r²SCAN+rVV10 run on K3Nd(C2O4)3·3H2O (space group P-1, no. 2) finished: VB1–VB2 splitting = 0.00 eV
r²SCAN+rVV10 run on Ga2Se2S (space group Imm2, no. 44) finished: VB1–VB2 splitting = 0.47 eV
r2SCAN run on cerium actinium tantalum nitride (CeAcTaN4) (space group Cmcm, no. 63) finished: VB1–VB2 splitting = 0.03 eV
r²SCAN+rVV10 run on Ba3Bi2 intermetallic (space group P-3m1, no. 164) finished: VB1–VB2 splitting = 0.93 eV